Simulation summary

ilmenite LiNbO3, (0001) slab, 9.5-Å-thick slab; DFT (r2SCAN); calculated band gap: 4.51 eV; vs measured: bulk LiNbO3 (R3c): band gap 4.0 eV (approximate)
CdCl2-type NiI2; LDA (VWN) (remark: not the ground state); calculated band gap: 0.00 eV; vs measured: optical gap 1.25 eV (charge-transfer gap)